According to r²SCAN on r²SCAN+rVV10 geometries, a surface Ti atom (bonded to 5 N, and to Si of the adsorbate; 0.1 Å below the adsorbate-free surface's top heavy atom) beside reacted SiBr4 (split into Br3Si (on Ti) and Br (on Ti)) on bare TiN(100) (coverage 0.86 per nm²) (remark: other products may be lower) has a Ti Bader charge (ground state) of 1.80 e and a Bader charge of Ti with the core hole (hole charge included) of 1.42 e. According to DFT (r2SCAN), interstitial Ti in amorphous HfSiO₄ (charge state q = 0, lowest-energy site per supercell, averaged over supercells) (remark: a learned potential made the glass) has a Bader charge of Ti of 1.43 e and a spin moment of the whole cell (N↑ − N↓) of 2 μ_B. According to r²SCAN on r²SCAN+rVV10 geometries, a Ti atom (in C6H18N3Ti; bonded to 3 N, and to 2 Ni of the surface) of the adsorbed product of the step Ti(NMe2)4 → Ti(NMe2)3* + NMe2* on bare Ni(111) (coverage 1.20 per nm²) (remark: the product may have lower forms) has a Ti Bader charge (ground state) of 1.85 e, a Bader charge of Ti with the core hole (hole charge included) of 1.48 e, a ground-state spin moment on the titanium atom of -0.10 μ_B, a Ti atomic spin moment (core-hole state) of 1.34 μ_B and a change in adsorbate Bader electron population from the ground state to the core-hole state (overestimates electron transfer) of 1.13. At the DFT (r2SCAN) level, vacancy-assisted titanium migration in hexagonal MoP (P6̄m2, no. 187) (Mo-site substitutional–vacancy pair, vacancy also on the Mo site) (remark: a structure wasn't relaxed in its final electronic state) shows a net atomic charge of Ti from Bader analysis, lowest-energy state of 1.42 e, a magnetic moment of the titanium atom in the minimum-energy configuration of 0 μ_B, a ground-state relaxation volume of -1.5 Å3, a nearest titanium-phosphorus separation in the lowest-energy state of 2.46 Å and a nearest titanium-molybdenum separation in the lowest-energy state of 3.18 Å. At the r²SCAN on r²SCAN+rVV10 geometries level, a surface Ti atom (bonded to 5 O, and to N of the adsorbate; 1.6 Å below the adsorbate-free surface's top heavy atom; one of 2 alike) beside intact adsorbed N2H4 on hydroxylated anatase TiO₂(001) slab with 4.7 terminally bound OH per nm² of surface (coverage = 0.78/nm2) (remark: the real surface's full reconstruction is left out) shows a Ti Bader charge (ground state) of 2.30 e and a Bader charge of Ti with the core hole (hole charge included) of 2.09 e. According to DFT (r2SCAN), vacancy-assisted titanium migration in orthorhombic CMo₂ (Pbcn, no. 60) (substituting for Mo, with an Mo vacancy partner, cell setting a < c < b) has a Bader charge on Ti at the saddle point of 1.46 e, a magnetic moment of Ti at the transition state of 0 μ_B, a relaxation volume at the saddle point of -1.1 Å3, a d_min(Ti-C) at the TS of 1.98 Å and a d_min(Ti-Mo) at the TS of 2.44 Å. At the r²SCAN on r²SCAN+rVV10 geometries level, a surface Ti atom (bonded to 7 Si, and to N of the adsorbate; 0.3 Å above the adsorbate-free surface's top heavy atom) beside intact adsorbed W(NtBu)2(NMe2)2 on pristine (001) facet of C54-type TiSi₂ (coverage = 0.64/nm2) (remark: the thin slab distorts; the surface is metastable, as it has a lower form; partly dissociated, with a bond stretched by over 18%; a bond of the surface opens) shows a Ti Bader charge (ground state) of 1.48 e and a Bader charge of Ti with the core hole (hole charge included) of 1.08 e. At the DFT (r2SCAN) level, titanium hopping between interstitial positions in cubic Ni₃Si (Pm3̄m, no. 221) shows a Bader charge on Ti at the saddle point of 1.29 e, a magnetic moment of Ti at the transition state of 0 μ_B, a relaxation volume at the saddle point of 26.8 Å3, a d_min(Ti-Ni) at the TS of 2.04 Å and a d_min(Ti-Si) at the TS of 2.33 Å. According to r²SCAN on r²SCAN+rVV10 geometries, a Ti atom (in Br2Ti; bonded to 2 Br, and to 4 W of the surface) of reacted TiBr4 (split into Br2Ti (on W) and 2 × Br (on W)) on bare W(110) (coverage 0.88 per nm²) (remark: other products may be lower) has a Ti Bader charge (ground state) of 1.28 e, a Bader charge of Ti with the core hole (hole charge included) of 0.90 e and a change in adsorbate Bader electron population from the ground state to the core-hole state (overestimates electron transfer) of 1.29. At the DFT (r2SCAN) level, a titanium–zirconium defect pair (Ti_Al–Zr_Al) in AlN (charge -2, atom: Ti with 4 N at 2.05 to 2.10 Å and 1 Zr at 2.60 Å, part of the defect) shows a net Bader charge on Ti in the ground state of 1.35 e. At the DFT (r2SCAN) level, a Ti atom (bonded to 1 O at 1.83 Å, 4 N at 1.95 to 2.23 Å and 1 F at 2.36 Å; bonded to the added F; in the electrode's outer plane) at F on N's site (in the electrode's outer plane) in a stack of monoclinic ZrO₂(010) slab contacted on both sides by TiN(001), with a surplus of 5.5 O atoms nm⁻² (remark: one small model of the interface) shows a Ti Bader charge (ground state) of 2.04 e.